Computed values

orthorhombic lead tin sulfide (Pb2SnS3) (Pmmn, no. 59) was studied in AM05 (remark: doubtful), where its formation enthalpy equals -0.54 eV/atom.